Calculated properties

Task: estimate the rVV10 result for NbW<sub>3</sub>Se<sub>7</sub>Te (#156).
Answer: bulk modulus 49 GPa

Task: estimate the r²SCAN result for PbZnO2 (Pnma) (at 8 GPa).
Answer: static permittivity 26